Simulation summary

Compound  Space group  Case  Theory  Remark  Result
reaction SiH2Cl2* → SiH2Cl* + Cl* on Ni-terminated δ-Ni2Si(100) (axes b < a < c) precovered with 5.7 Cl per nm²  -  in-plane cell area 1.05 nm²  RPBE//rev-vdW-DF2  the layer rearranges into a higher form than its reference, and a lower one may exist; the barrier may be too high, as the path starts above the reactants' lowest state  activation barrier from the adsorbed reactant 0.88 eV
interstitial O near the interface of SiO2 on Si(111)  -  5.6 Å into the amorphous SiO2 from interface 2, bonded to 2 Si at charge 0, bonded to 2 Si at charge -2  r2SCAN meta-GGA  one site in one model; one charge is only metastable; the defect moves or rebonds away from this site; its depth differs with its charge; the same calculation in HSE06 missed its lab check  transition level above valence band of Si (0/-2) -0.29 eV; transition level above valence band of Si (-1/-2) -0.37 eV
initially bare TiN(111), ending in Ti, then modified (N replaced by 3 Cl: 1.1 per nm²)  -  recoil ejection of Cl from the surface, chlorine at the very top of the slab, attached through 3 Cl–Ti bonds, recoiling perpendicularly outward, 0 K, 0.93 nm² cell  RPBE on r2SCAN geometries  not checked against measurements  frozen-atom removal energy (to take neutral Cl far away with every atom frozen) 4.52 eV
a-InGaZnO (In:Ga:Zn = 3:2:1)  -  O atom (bonded to 2 In and 1 Ga; 2.56 Å from the defect) at an O vacancy holding two H (charge 0; as two H on metals; the missing O was bonded to 2 In and 1 Ga; nearest metals Ga at 2.0 Å, In at 2.0 Å, In at 2.2 Å, Ga at 3.2 Å and Ga at 3.4 Å)  r2SCAN meta-GGA  not checked against measurements; a learned potential made the glass; with the core hole its sign may differ  initial-state O 1s binding-energy shift (relative to its element's mean in the defect-free film) -0.22 eV; initial-state O 1s binding-energy shift (relative to the same atom without the defect) -0.07 eV
a-InGaZnO (In:Ga:Zn = 1:2:1)  -  In atom (bonded to 6 O at 2.16 to 2.50 Å), quenched structure 7, no defects  r2SCAN meta-GGA  such values missed their lab check, which had only other elements; a learned potential made the glass  quadrupole coupling C_Q of ¹¹⁵In 124 MHz; field-gradient asymmetry η 0.38
the aqueous equilibrium [WO2(C2O4)(OH)(H2O)]⁻ + C2H2O4 ⇌ [WO2(C2HO4)(C2O4)(H2O)]⁻ + H2O  -  ligand, in any protonation state: oxalate  ωB97M-V/SMD//B3LYP-D4 with no outer waters  not checked against measurements, and ωB97M-V/SMD's mean absolute error on binding constants is 9.3 log units  log10 of the equilibrium constant at 25 °C -2.5; standard Gibbs energy of reaction at 25 °C 14.0 kJ/mol
a single Zr adatom at a B step (with a triangular microfacet) of Ir(111)  -  -  transition-state theory on r2SCAN+rVV10  this method missed its lab check on barriers; the program warned about an electronic state; the prefactor is assumed, and may be tenfold off  rate per path of descending the step by exchange (25 °C) 1.0 s⁻¹; rate per path of descending the step by exchange (100 °C) 320 s⁻¹; rate per path of descending the step by exchange (250 °C) 220000 s⁻¹; rate per path of descending the step by exchange (400 °C) 8.2e+06 s⁻¹
H3O⁺-assisted aqueous reaction of HF with the low-k SiOCH model cluster Si(OH)2F-CH3 that breaks the Si–C bond  -  extra explicit H2O: 3, etchant: 1 mol/L, preassociated, mechanism: associative  r2SCAN-D4/SMD//B3LYP-D4  this method missed its lab check  Gibbs energy barrier at 25 °C (largest rise from the reactants or any minimum reached first) 135.9 kJ/mol; log10 of the Eyring rate per bond in s⁻¹ (25 °C, 1 mol/L of preassociated etchant) -11.0
formation of [Ga(C10H8N2)(H2O)4]³⁺ from [Ga(H2O)6]³⁺ and C10H8N2 in aqueous solution with release of 2 H2O  -  ligand, in any protonation state: 2,2′-bipyridine  ωB97M-V/SMD//B3LYP-D4 with no outer waters  this method missed its lab check; the method's mean absolute error on like measurements is 9.3 log units  log10 of the binding constant at 25 °C 13.7; standard Gibbs energy of reaction at 25 °C -78.1 kJ/mol
amorphous Ga-Zn-O with Ga:Zn = 2:1  -  Ga atom (bonded to 4 O; 3.90 Å from the defect) at an O vacancy holding one H (charge -1; as H on metal; the missing O was bonded to 3 Ga; nearest metals Ga at 1.5 Å, Ga at 1.7 Å, Ga at 2.1 Å, Zn at 3.6 Å and Ga at 3.6 Å)  r2SCAN meta-GGA  not checked against measurements; a learned potential made the glass; metals trap two of the electrons; without the cell's charged background, about 0.2 eV higher per unit of positive charge; with the core hole its sign may differ  initial-state Ga 1s binding-energy shift (relative to its element's mean in the defect-free film) -0.53 eV; initial-state Ga 1s binding-energy shift (relative to the same atom without the defect) -0.02 eV
GaN  -  vacancy–S defect pair (V_N–S_N), total magnetic moment 1 μB for q = +1 and 0 μB for q = 0  HISS  -  mass-weighted displacement ΔQ between the charge states (+1/0) 2.80 amu^½ Å; largest displacement of an atom between the charge states (+1/0) 0.19 Å
short-circuited Mo(110)/Hf0.5Zr0.5O2(001)/Mo(110) capacitor with a polar Pca2_1 film  -  8-cation-layer film, cation-ordered, strained bcc Mo electrodes matching the film, abrupt single domain, cubic fluorite taken as zero polarization, Ti in place of Mo in the top electrode's first plane, the top interface at the tail of P  RPBE on r2SCAN+rVV10 geometries  not checked against measurements  shift of the top interface's electron barrier from the unmodified interface's -0.47 eV
bare m-HfO2(-111) surface  -  one impact of a neutral 25 eV Ar atom, off-normal angle 30°, line of incidence missing Hf at 1.2 Å below the top by 0.55 Å and O at 0.6 Å below the top by 1.68 Å, substrate at 0 K, at the time of maximum projectile force  RPBE on r2SCAN geometries  not checked against measurements; one trajectory, not a mean  potential energy (relative to the slab at rest and the projectile far away) 19.84 eV
interstitial boron just below the Ni/Si-terminated (010) surface of NiSi  -  axes b < a < c, 1.7 B atoms/nm², most stable site 2.15 to 4.3 Å deep  r2SCAN+rVV10 on rescaled rev-vdW-DF2 geometries  the same calculation in rev-vdW-DF2 missed its lab check on pure metals  absorption energy (B taken from gaseous BH3 minus 3/2 H2, negative if exothermic) 0.79 eV; energy relative to B on the surface 1.26 eV
N vacancy with added F near the interface of Si3N4 on the polar faces of Al0.25Ga0.75N  -  1.4 Å into Al0.25Ga0.75N from its metal-face (0001) plane, which forms interface 1 with Si3N4  HSE06 hybrid DFT  one site in one model; not checked against measurements  passivation reaction energy (negative if exothermic) exchanging atoms with F2 molecules (Fermi level at mid-gap of Al0.25Ga0.75N) -4.09 eV; passivation reaction energy (negative if exothermic) from HF, releasing 1/2 H2 (Fermi level at mid-gap of Al0.25Ga0.75N) -1.19 eV
H_Ru in Ru(0001) (site depth 2.1 Å)  -  vacancy formation included, H at the side of the vacancy  RPBE on rescaled rev-vdW-DF2 geometries  the same calculation in rev-vdW-DF2 missed its lab check on pure metals  substitution energy (H taken from gaseous ½ H2, Ru returned to solid Ru) 2.23 eV; segregation energy (from the like site 4.2 Å deep, negative if this site is favored) -0.26 eV
vacancy on a W site near the interface of amorphous Al2O3 on monolayer WSe2  -  z = 3.2 Å into the ML WSe2 from interface 2, site with 6 Se nearest neighbours  r2SCAN+rVV10  one site in one model; includes a wider rearrangement of the stack; the carrier is trapped on other atoms nearby; not converged with the cell's size; a broken-symmetry spin state; the same calculation in HSE06 missed its lab check  effective correlation energy U (charge -2) 0.17 eV; effective correlation energy U (charge -3) 0.47 eV
P on W's site in amorphous W64B20N16  -  mean over sites  RPBE on r2SCAN geometries  not checked against measurements; a learned potential made the glass  substitution energy (against bulk P and bulk W) 0.66 eV
Ge  -  substitutional Au dopant, at the measured lattice, charge -2, spin 1/2, about Cs symmetry, nucleus: Ge with 4 Ge at 2.45 to 2.46 Å, 2.45 Å from the atom with the most spin, mean of 2 alike  HSE06 hybrid DFT  sensitive to the k-mesh  net spin on the atom (in its Voronoi cell) 0.031 electrons; net s spin on the atom (in its PAW sphere) 0.003 electrons; net p spin on the atom (in its PAW sphere) 0.011 electrons; net d spin on the atom (in its PAW sphere) 0.003 electrons
wurtzite ZnO  P63mc  Mg on Zn's site next to Sn on Zn's site, charge +1, spin 1/2, about Cs symmetry  DD-PBE0 on HSE06 geometries  probably depends on the cell's size  net spin on all the Mg atoms 0.01 electrons; net spin on all the O atoms 0.58 electrons; net spin on all the Sn atoms 0.18 electrons; net spin on all the Zn atoms 0.23 electrons
HfO4Zr  Pc  H–Ta defect pair (H_i–Ta_Hf), polar orthorhombic phase, Hf and Zr in alternate (001) planes, charge -1, spin 1/2, about C1 symmetry, nucleus: H with 1 Ta at 1.82 Å, 1 Zr at 2.02 Å and 1 Hf at 2.44 Å, part of the defect, 1.82 Å from the atom with the most spin  HSE06 hybrid DFT  -  isotropic ¹H hyperfine coupling a -24.9 MHz; axial ¹H hyperfine coupling b (A∥ = a + 2b) 7.83 MHz; net spin on the atom (in its Voronoi cell) 0.047 electrons; net s spin on the atom (in its PAW sphere) -0.006 electrons; net p spin on the atom (in its PAW sphere) 0.001 electrons
α-Al2O3  R-3c  Zn on Al's site next to Zn on Al's site, charge -1, spin 1/2, about C1 symmetry, nucleus: O with 3 Al at 1.82 to 1.93 Å and 1 Zn at 1.92 Å, 3.91 Å from the atom with the most spin  HSE06 hybrid DFT  HSE06, which gave the structure, may spread the hole too far  principal ¹⁷O hyperfine value (smallest in size) -2.43 MHz; principal ¹⁷O hyperfine value (middle in size) -2.50 MHz; principal ¹⁷O hyperfine value (largest in size) -25.8 MHz; core-polarization part of the isotropic ¹⁷O hyperfine coupling 6.31 MHz
Rh  Fm-3m  pulled along [111] under a steady isostatic pressure of 4 GPa, otherwise free to deform, stress and strain zeroed after pressurization  r2SCAN meta-GGA  run without spin, though a magnetic state lies lower at the highest stress  lowest phonon frequency (over a small supercell's wavevectors without the translations, negative if imaginary, at 5% tensile strain) 2.84 THz; lowest phonon frequency (over a small supercell's wavevectors without the translations, negative if imaginary, at 7.5% tensile strain) 1.68 THz
AlRh  Pm-3m  diffusion of interstitial Ar  RPBE on rescaled r2SCAN geometries  not checked against measurements; the small cell strains the interstitial, raising its energy; the small cell strains the saddle, raising its energy; a lower path may have been missed  migration barrier for diffusion in three dimensions (without zero-point energy) 0.18 eV; migration barrier for diffusion in three dimensions (with zero-point energy from r2SCAN) 0.17 eV